At the r²SCAN+rVV10 level, the etch step Cl2(g) → Cl (on a further H) + Cl (on the site's own Si and its neighbour Si), with the surface's Si-Si (the named bond) and Si-H parted, which frees HCl (the first reaction of Cl2 near the Si-Si chain bond of (*Si)(*SiH)SiCl2; once the site has reacted with 1 HCl) on Si(110) surface with each topmost Si atom bonded to one H atom (1.25 nm² cell) (remark: this method missed its lab check on barriers; another bond may react more easily) shows an activation barrier (from the adsorbed state) of 0.42 eV, a transition-state energy (relative to the separated reactants) of 0.16 eV, a reverse barrier of 0.90 eV and an overall barrier (largest rise from any state to a later one) of 0.42 eV.
According to r²SCAN+rVV10, the reaction O-H* + Mo(C6H6)2 → O-Mo(C6H6)(C6H6·H)* at a full inhibitor layer of bis(dimethylamino)dimethylsilane (bound by SiMe2(NMe2)2 + H* → SiC4H12N* + C2H7N; 2.1 per nm²) on amorphous SiO2 with 4.1 OH per nm² (1.45 nm² cell) (remark: not checked against measurements; one patch of a glass that a learned potential made; the slab has a lower form) has an activation barrier (from the adsorbed state) of 2.41 eV.